DFT results

NbMo2 (space group P-3m1), +3.6% biaxial strain in the (0001) plane, other dimensions held; PET-OMAD-S (machine-learned potential) (remark: without LO-TO splitting); highest phonon wavenumber at q = 0 (without LO–TO splitting) 197 1/cm